First-principles data

Calculations on a (110)-oriented MgZrNi$_2$ surface (Fm$\bar{3}$m, No. 225) (d$_{slab}$ = 8.7 Å) with DFT-LDA yield a vacuum work function of 4.1 eV. Calculations on YAgSe$_2$ (P2$_1$2$_1$2$_1$, No. 19) with HSE06 hybrid DFT yield a calculated largest energy gap near the Fermi level of 2.098 eV and a calculated electronic gap between occupied and empty levels of 2.098 eV. Calculations on a (110)-oriented MnPtCuAl surface (F$\bar{4}$3m, No. 216) (d$_{slab}$ = 10.6 Å) with DFT (PBEsol) yield an electronic density of states near the Fermi level (within about 0.2 eV) of 0.456 states/eV per atom, a spin polarization around the Fermi energy of -11.13 % and a maximum site-projected spin moment of 3.901 Bohr magnetons. With r2SCAN+SOC, we obtain for Rb substituting for Ba in BaCd2 (Imma) (1 in 8) (remark: doubtful: it includes the strain energy of another functional's geometry) a substitutional energy of 1.1 eV. With DFT-LDA, we obtain for a neutral vanadium monovacancy in NbVF$_6$ (Fm$\bar{3}$m, No. 225) (32-atom supercell, referenced to the pure elements) (remark: not the ground state; doubtful: it includes the strain energy of another functional's geometry) an E$_{form}$ of 0.1 eV. With TM, we obtain for a neutral Al monovacancy (site 2 of 4) in YZr$_3$Al$_8$ (P3m1, No. 156) (36-atom supercell, referenced to the pure elements) (remark: doubtful: it includes the strain energy of another functional's geometry) an E$_{form}$ of 2.7 eV. Calculations on the (101) surface of TaPd5Al4 (P4/mmm) (11.6 Å film) with rev-vdW-DF2 yield a vacuum work function of 4.3 eV. Calculations on NbNiGe (I4/mmm, No. 139) with r2SCAN+SOC yield an electronic density of states near the Fermi level (within about 0.4 eV) of 0.614 states/eV per atom.